Crystal; Space group; Functional; Remark; net magnetization [μ_B/atom]
trigonal Co₁₃Mn₂La₂Br₂; P321; r2SCAN; the magnetic order is undecided; 1.5
wurtzite MnO; -; PBE+U; -; 0.0
tetragonal MnCs₂Cl₅; P4/mmm; r2SCAN+U+rVV10; -; 0.0
trigonal FeF₃; P-31c; r2SCAN+U; -; 0.0
layered CrLiO₂; R-3m; r2SCAN+U; -; 0.0
Be3Co2S5; I-4m2; r2SCAN; -; 0.0
NaLiFe2O4; I-4; r2SCAN+U; -; 0.0
TaW; Pm-3m; PBEsol; -; 0.0